DFT results

PBEsol on r2SCAN geometries run on monoclinic HfO2(010) between W(110) electrodes, model's 6 Hf atoms bonded to six O in the monoclinic HfO2(010) in a stack (remark: atoms' shifts narrowly missed their lab check; one small model of the interface; the shift's zero is unsure by a few tenths of an eV; the frozen core made Hf's shifts 21% too large in test molecules) finished: mean initial-state Hf 4f binding-energy shift (relative to the mean line 3 to 5.5 Å from the metal in the monoclinic HfO2(010)) = -0.07 eV, lowest initial-state Hf 4f binding-energy shift (relative to the mean line 3 to 5.5 Å from the metal in the monoclinic HfO2(010)) = -0.27 eV, highest initial-state Hf 4f binding-energy shift (relative to the mean line 3 to 5.5 Å from the metal in the monoclinic HfO2(010)) = 0.20 eV
PBEsol on HSE06 geometries run on HfO₂ film on the In-terminated InP(001) substrate, model's 3 Hf atoms bonded to eight O in the amorphous HfO2 in a stack (remark: atoms' shifts narrowly missed their lab check; one small model of the interface; the frozen core made Hf's shifts 21% too large in test molecules) finished: mean initial-state Hf 4f binding-energy shift (relative to the mean line inside the amorphous HfO2) = 0.01 eV, lowest initial-state Hf 4f binding-energy shift (relative to the mean line inside the amorphous HfO2) = 0.00 eV, highest initial-state Hf 4f binding-energy shift (relative to the mean line inside the amorphous HfO2) = 0.02 eV
PBEsol on HSE06 geometries run on amorphous HfO2 on amorphous In2O3, model's 22 Hf atoms bonded to seven O in the amorphous HfO2 in a stack (remark: atoms' shifts narrowly missed their lab check; one small model of the interface; the frozen core made Hf's shifts 21% too large in test molecules) finished: mean initial-state Hf 4f binding-energy shift (relative to the mean line inside the amorphous HfO2) = -0.01 eV, lowest initial-state Hf 4f binding-energy shift (relative to the mean line inside the amorphous HfO2) = -0.28 eV, highest initial-state Hf 4f binding-energy shift (relative to the mean line inside the amorphous HfO2) = 0.31 eV
PBEsol on HSE06 geometries run on amorphous HfO₂ capped with amorphous La₂O₃, model's 2 Hf atoms bonded to eight O in the amorphous HfO2 in a stack (remark: atoms' shifts narrowly missed their lab check; one small model of the interface; the frozen core made Hf's shifts 21% too large in test molecules) finished: mean initial-state Hf 4f binding-energy shift (relative to the mean line inside the amorphous HfO2) = 0.29 eV, lowest initial-state Hf 4f binding-energy shift (relative to the mean line inside the amorphous HfO2) = 0.26 eV, highest initial-state Hf 4f binding-energy shift (relative to the mean line inside the amorphous HfO2) = 0.32 eV
PBEsol on r2SCAN geometries run on slab of orthorhombic Hf₀.₅Zr₀.₅O₂ between the (001) faces of two tungsten electrodes, with a further 6.0 O atoms per square nanometre, model's 3 Hf atoms bonded to six O in the orthorhombic Hf0.5Zr0.5O2 in a stack (remark: atoms' shifts narrowly missed their lab check; one small model of the interface; the stack has a lower, rebuilt form; the shift's zero is unsure by a few tenths of an eV; the frozen core made Hf's shifts 21% too large in test molecules) finished: mean initial-state Hf 4f binding-energy shift (relative to the mean line 3 to 5.5 Å from the metal in the orthorhombic Hf0.5Zr0.5O2) = -0.02 eV, lowest initial-state Hf 4f binding-energy shift (relative to the mean line 3 to 5.5 Å from the metal in the orthorhombic Hf0.5Zr0.5O2) = -0.25 eV, highest initial-state Hf 4f binding-energy shift (relative to the mean line 3 to 5.5 Å from the metal in the orthorhombic Hf0.5Zr0.5O2) = 0.19 eV